Computed values

Calculations on the Mössbauer hyperfine parameters of 151Eu in EuSe₂O₅ (space group P1̄, triclinic) with DFT (r2SCAN) yield a mean isomer shift against EuF3 of -6.5 mm/s.
Calculations on the Mössbauer hyperfine parameters of 151Eu in Eu₄AsSe₃ (space group I4/mmm, tetragonal) with r2SCAN+rVV10 yield a mean isomer shift against EuF3 of -8.9 mm/s.